Compound  Space group  System  Method  Result
HfWN2  P-3m1  (10-10) surface, 5.0 Å film  PBEsol  average distance from each atom to its closest neighbor 2.087 Å; slab thickness between the outermost nuclei 3.540 Å; separation of the closest pair of atoms 2.059 Å
L11 PtCu (10-10) surface  -  6.3 Å thick film  PBE  average distance from each atom to its closest neighbor 2.597 Å; slab thickness between the outermost nuclei 5.290 Å; separation of the closest pair of atoms 2.551 Å
ZrSiC2 (11-20) surface  P63mc  8.2 Å thick film  PBEsol  average distance from each atom to its closest neighbor 1.926 Å; slab thickness between the outermost nuclei 6.904 Å; separation of the closest pair of atoms 1.782 Å
MgLaHg2 (110) surface  Fm-3m  10.5 Å thick film  PBE  average distance from each atom to its closest neighbor 3.177 Å; slab thickness between the outermost nuclei 8.287 Å; separation of the closest pair of atoms 3.154 Å
HfO2  -  thin (100)-oriented layer, thickness of about 7 Å, with substitution of the outermost O by S  PBEsol  average distance from each atom to its closest neighbor 2.165 Å; distance between the outermost atomic planes 7.350 Å; first-neighbor distance from a substitutional site to the film's host atoms 2.508 Å
MoGeSi  Cmcm  (001) surface, 7.0 Å film  PBE  average distance from each atom to its closest neighbor 2.569 Å; slab thickness between the outermost nuclei 5.048 Å; separation of the closest pair of atoms 2.519 Å
TaW (100) surface  Cmmm  8.0 Å thick film  PBEsol  average distance from each atom to its closest neighbor 2.668 Å; slab thickness between the outermost nuclei 6.247 Å; separation of the closest pair of atoms 2.609 Å
Ta5NbC6 (100) surface  C2/m  4.7 Å thick film  PBEsol  average distance from each atom to its closest neighbor 2.165 Å; slab thickness between the outermost nuclei 3.183 Å; separation of the closest pair of atoms 2.108 Å
Li2FeCoO4 (010) surface  C2/m  4.2 Å thick film  PBEsol  average distance from each atom to its closest neighbor 1.868 Å; slab thickness between the outermost nuclei 2.790 Å; separation of the closest pair of atoms 1.808 Å
Zn2SeTe (11-20) surface  P3m1  8.4 Å thick film  PBE  average distance from each atom to its closest neighbor 2.484 Å; slab thickness between the outermost nuclei 7.020 Å; separation of the closest pair of atoms 2.405 Å
SnPtS2Se2  Pm  freestanding sheet, 1 layer thick  PBE+D3(BJ)  average distance from each atom to its closest neighbor 2.478 Å; distance between the outermost atomic planes 2.934 Å; a 3.688 Å; b-axis length 6.365 Å
MnP-type NiGe (100) surface  -  10.7 Å thick film  PBEsol  average distance from each atom to its closest neighbor 2.343 Å; slab thickness between the outermost nuclei 9.901 Å; separation of the closest pair of atoms 2.307 Å
HfLiGa (11-20) surface  P-6m2  8.8 Å thick film  PBE  average distance from each atom to its closest neighbor 2.642 Å; slab thickness between the outermost nuclei 7.706 Å; separation of the closest pair of atoms 2.458 Å
Bi2InSbTe6  Cm  sheet, 2 layers  PBE+D3(BJ)  average distance from each atom to its closest neighbor 3.009 Å; distance between the outermost atomic planes 17.52 Å; mean interlayer distance 10.05 Å
CdI2-type FeBr2  -  freestanding sheet, 4 monolayers  r2SCAN+rVV10  average distance from each atom to its closest neighbor 2.604 Å; distance between the outermost atomic planes 21.68 Å; mean interlayer distance 6.233 Å
WMo2 (010) surface  Fmmm  9.0 Å thick film  PBE  average distance from each atom to its closest neighbor 2.679 Å; slab thickness between the outermost nuclei 6.591 Å; separation of the closest pair of atoms 2.675 Å
CuSe2  Pnnm  (100) surface, 5.0 Å film  PBEsol  average distance from each atom to its closest neighbor 2.362 Å; slab thickness between the outermost nuclei 4.495 Å; separation of the closest pair of atoms 2.352 Å
CdI2-type PtSe2  -  freestanding sheet, 3 monolayers  PBE+D3(BJ)  average distance from each atom to its closest neighbor 2.520 Å; distance between the outermost atomic planes 12.41 Å; mean interlayer distance 4.899 Å
Zn2SSe (11-20) surface  R3m  5.8 Å thick film  PBEsol  average distance from each atom to its closest neighbor 2.303 Å; slab thickness between the outermost nuclei 4.323 Å; separation of the closest pair of atoms 2.248 Å
CdHgZn3S5  R3m  (11-20) surface, 3.9 Å film  PBEsol  average distance from each atom to its closest neighbor 2.300 Å; slab thickness between the outermost nuclei 2.625 Å; separation of the closest pair of atoms 2.236 Å
TiVSi4 (110) surface  F222  8.1 Å thick film  PBE  average distance from each atom to its closest neighbor 2.471 Å; slab thickness between the outermost nuclei 7.103 Å; separation of the closest pair of atoms 2.416 Å
fcc Ti (110) surface  -  11.5 Å thick film  PBEsol  average distance from each atom to its closest neighbor 2.784 Å; slab thickness between the outermost nuclei 9.780 Å; separation of the closest pair of atoms 2.736 Å
TiNbSi4 (010) surface  Amm2  5.3 Å thick film  PBE  average distance from each atom to its closest neighbor 2.495 Å; slab thickness between the outermost nuclei 3.826 Å; separation of the closest pair of atoms 2.381 Å
rock-salt HfC  Fm-3m  (001) surface, 9.2 Å film  LDA  average distance from each atom to its closest neighbor 2.241 Å; slab thickness between the outermost nuclei 6.869 Å; separation of the closest pair of atoms 2.199 Å
Al5GaAs6 (10-10) surface  P31m  18.2 Å thick film  PBE  average distance from each atom to its closest neighbor 2.462 Å; slab thickness between the outermost nuclei 16.59 Å; separation of the closest pair of atoms 2.417 Å
Ga2InP2As (010) surface  Imm2  12.0 Å thick film  PBEsol  average distance from each atom to its closest neighbor 2.398 Å; slab thickness between the outermost nuclei 10.67 Å; separation of the closest pair of atoms 2.352 Å
HfZr2N3 (001) surface  I4/mmm  6.9 Å thick film  PBE  average distance from each atom to its closest neighbor 2.226 Å; slab thickness between the outermost nuclei 4.704 Å; separation of the closest pair of atoms 2.157 Å
TaNbN2 (11-20) surface  P-6m2  5.9 Å thick film  PBE  average distance from each atom to its closest neighbor 2.115 Å; slab thickness between the outermost nuclei 4.240 Å; separation of the closest pair of atoms 2.047 Å
ZrNbCN (11-20) surface  R3m  8.0 Å thick film  PBEsol  average distance from each atom to its closest neighbor 2.119 Å; slab thickness between the outermost nuclei 6.355 Å; separation of the closest pair of atoms 2.044 Å
BiSbS2I2  Pmn21  freestanding sheet, 1 layer thick  PBE+D3(BJ)  average distance from each atom to its closest neighbor 2.757 Å; distance between the outermost atomic planes 6.895 Å; a 4.100 Å; b-axis length 10.32 Å
Ag2Cu  -  thin (0001)-oriented layer, approx. thickness: 13 Å, orientation: {111} (parent cubic basis), substitution: Au for outermost Ag  PBEsol  average distance from each atom to its closest neighbor 2.659 Å; distance between the outermost atomic planes 10.84 Å; first-neighbor distance from a substitutional site to the film's host atoms 2.661 Å
NiPt (11-20) surface  R-3m  6.7 Å thick film  PBEsol  average distance from each atom to its closest neighbor 2.506 Å; slab thickness between the outermost nuclei 5.224 Å; separation of the closest pair of atoms 2.433 Å